Simulation summary

When rock-salt BP is calculated with DFT-r2SCAN, the formation energy is 0.73 eV/atom. In experiments on BP (phase not stated), the formation enthalpy is -27.6 kcal/mol (298 K, crystalline, fluorine bomb calorimetry).
When C1 Hf1 N1 Ti1 in P4/mmm is calculated with DFT-PBEsol, the formation energy is -1.45 eV/atom.
When AuCu3-type ScIn3 in Pm-3m is calculated with PET-OMAD-S (machine-learned potential), the formation energy is -0.37 eV/atom.
We ran DFT-PBE on Ag1 Au2 Sn1 in P-6m2 and found that its formation energy is 0.08 eV/atom.
When Si1 Ta1 Zr1 in Ima2 is calculated with DFT-PBE, the formation energy is -0.64 eV/atom.
When Pt1 Ta2 W1 in P4/mmm is calculated with DFT-PBEsol, the formation energy is -0.28 eV/atom.
We ran DFT (LDA) on Al3 Ni1 Pt1 Rh1 in P4mm (remark: doubtful: it includes the strain energy of another functional's geometry) and found that its formation energy is -0.89 eV/atom.
We ran DFT-PBE on half-Heusler TiNiSn and found that its formation energy is -0.53 eV/atom.
When wurtzite InSb in P6_3mc (optimized starting from the Cmc2_1 phase) is calculated with r²SCAN+rVV10, the formation energy is -0.19 eV/atom. Experimentally, InSb (cubic, F-43m) has a formation enthalpy of -30.5 kJ/mol (298 K).
When Ag1 Al2 Cu1 in P-6m2 is calculated with DFT-r2SCAN (remark: doubtful: it includes the strain energy of another functional's geometry), the formation energy is -0.07 eV/atom.
We ran RPBE on Al1 In1 N4 Sc2 in R-3m (remark: doubtful: it includes the strain energy of another functional's geometry) and found that its formation energy is -0.90 eV/atom.
We ran DFT-PBEsol on Cu1 In1 Pd2 in P-6m2 and found that its formation energy is -0.13 eV/atom.